Simulation summary

We ran r²SCAN on a (100) film of Mg2Ru2Sn (about 10 Å thick (on the ordered crystal's own axes), with Zn for the outermost Mg) and found that its spin polarisation near the Fermi level is 4.85 % and its largest spin moment on one atom is 1.342 μB. We ran SOGGA on the (001) surface of Fe4Pd4Ni [I4/mmm] (7.2 Å film) (remark: doubtful) and found that its spin polarisation near the Fermi level is -67.68 %. When a neutral Co vacancy in CaCo4P2 [P42/mnm] (28-atom cell) is calculated with SOGGA (remark: doubtful: the result may owe much to the strain of another method's geometry), the spin polarisation near the Fermi level is -9.59 %, the net spin moment of the cell is 2.492 μB and the largest spin moment on one atom is 0.897 μB. When Pd2NiAu [P4/mmm] is calculated with LDA (remark: doubtful: the average over energy may be far from the value at the Fermi level itself, and can even change the other way), the spin polarisation near the Fermi level is -40.87 %. We ran HSE on CoPt3Cu2 (110) [Pmm2] (4.3 Å film) (remark: doubtful) and found that its spin polarisation near the Fermi level is -5.75 %. We ran GGA-PBEsol on IrCo2NiGa4 (11-20) [R-3m] (4.1 Å film) (remark: doubtful) and found that its spin polarisation near the Fermi level is -39.82 %. When aluminum-site germanium in Fe2CoAl [F-43m] (1 in 8) is calculated with SOGGA (remark: doubtful: the average over energy may be far from the value at the Fermi level itself, and can even change the other way), the spin polarisation near the Fermi level is -7.49 %. When tellurium-site arsenic (next to 2 Mn and 1 Ti) in a sheet of Ti2MnTe6 (1 in 18) is calculated with r2SCAN+rVV10 (remark: doubtful), the spin polarisation near the Fermi level is 32.89 % and the net spin moment of the cell is 9.549 μB. When FeCoAs4 [P2/m] is calculated with r²SCAN, the spin polarisation near the Fermi level is 14.29 % and the largest spin moment on one atom is 0.664 μB. We ran r2SCAN+rVV10 on PdNi4Cu4 (001) [I4/mmm] (7.1 Å film) (remark: doubtful) and found that its spin polarisation near the Fermi level is -62.10 %. When oxygen-site phosphorus in Sr2CoO2Br2 [I4/mmm] (1 in 10) is calculated with r2SCAN+D3(BJ), the spin polarisation near the Fermi level is -43.06 %, the net spin moment of the cell is 14 μB and the largest spin moment on one atom is 2.495 μB. We ran HISS on rhodium-site iron in Rh2CuGe [Fm-3m] (1 in 16) and found that its spin polarisation near the Fermi level is -9.23 %, its net spin moment of the cell is 2.555 μB and its largest spin moment on one atom is 3.228 μB. We ran MS-PBEl on a neutral silver vacancy (site 2 of 2) in Ag2MnAlS4 [I-4] (32-atom cell) and found that its spin polarisation near the Fermi level is 90.98 %, its net spin moment of the cell is 15 μB and its largest spin moment on one atom is 3.979 μB. We ran r2SCAN+D3(BJ) on Ta substituting for Mg in MgV2O4 [I41/amd] (1 in 4) (remark: not the ground state) and found that its spin polarisation near the Fermi level is 96.06 %, its net spin moment of the cell is 19 μB and its largest spin moment on one atom is 1.989 μB. When neutral antisite cobalt on the yttrium sublattice (next to 8 Ni) in Y3CoNi2 [P4/mmm] (24-atom cell) is calculated with r²SCAN (remark: doubtful), the spin polarisation near the Fermi level is 1.14 %, the net spin moment of the cell is 6.613 μB and the largest spin moment on one atom is 1.855 μB. We ran HSE on oxygen-site fluorine in CrSnO2 [R-3m] (1 in 14) and found that its spin polarisation near the Fermi level is 2.21 %, its net spin moment of the cell is 20.77 μB and its largest spin moment on one atom is 2.668 μB. We ran r2SCAN+rVV10 on NbMoSeTe3 [P3m1] and found that its spin polarisation near the Fermi level is -20.41 % and its largest spin moment on one atom is 0.576 μB. We ran r²SCAN on the (101) surface of Ta5Mn4Rh [P4/mmm] (11.8 Å film) and found that its spin polarisation near the Fermi level is -2.69 %. We ran r²SCAN on the (11-20) surface of CoCu [R-3m] (3.7 Å film) (remark: doubtful) and found that its spin polarisation near the Fermi level is -50.21 %. We ran r2SCAN+rVV10 on FePdP (100) [P4/nmm] (7.2 Å film) (remark: doubtful) and found that its spin polarisation near the Fermi level is -34.52 %. When L21 TiFe2Ga (110) (6.1 Å film) is calculated with LDA (remark: doubtful), the spin polarisation near the Fermi level is -33.78 %. We ran GGA-PBEsol on a neutral titanium vacancy (site 1 of 2) in Ti3CoS6 [R-3] (30-atom cell) (remark: doubtful) and found that its spin polarisation near the Fermi level is -0.21 % and its net spin moment of the cell is 0.238 μB. When Re substituting for Ti (site 2 of 2) in D024 TiPd3 [P63/mmc] (1 in 12) is calculated with r²SCAN, the spin polarisation near the Fermi level is 30.67 %. When an iron substitutional in α-tin (3.12% Fe) is calculated with HSEsol (remark: doubtful), the spin polarisation near the Fermi level is 36.19 % and the net spin moment of the cell is 4.846 μB. When BaMn2Bi2 (100) [I4/mmm] (6.8 Å film) is calculated with GGA-PBEsol (remark: not the ground state; doubtful), the spin polarisation near the Fermi level is 38.38 %. We ran LDA on Ce2Pd2In [P4/mbm] (remark: doubtful) and found that its spin polarisation near the Fermi level is 4.87 %. When Ti2NiZn5 (100) [I4/mmm] (3.8 Å film) is calculated with GGA-PBEsol (remark: doubtful), the spin polarisation near the Fermi level is 0.11 %. When Ti5Co3Al2 [P4/mmm] is calculated with r²SCAN, the spin polarisation near the Fermi level is 38.91 % and the largest spin moment on one atom is 1.468 μB. When oxygen-site fluorine (next to 2 Sc, 1 V and 1 Zn) in ScZnVO4 [Imma] (1 in 16) is calculated with r²SCAN, the spin polarisation near the Fermi level is 99.98 %, the net spin moment of the cell is 9 μB and the largest spin moment on one atom is 1.828 μB. We ran r²SCAN on a neutral nickel vacancy (next to 1 Ge and 11 Ni) in Ni8Ge [I4/mmm] (27-atom cell) (remark: doubtful: the average over energy may be far from the value at the Fermi level itself, and can even change the other way) and found that its spin polarisation near the Fermi level is -59.31 %. We ran HSE03 on the (100) surface of CoNi3Cu2 [Pmn21] (3.7 Å film) (remark: doubtful) and found that its spin polarisation near the Fermi level is -21.39 %. We ran r²SCAN on N substituting for O (next to 1 Nb and 2 V) in VNbO4 [I-4m2] (1 in 20) and found that its spin polarisation near the Fermi level is 75.58 %, its net spin moment of the cell is 6.555 μB and its largest spin moment on one atom is 1.615 μB.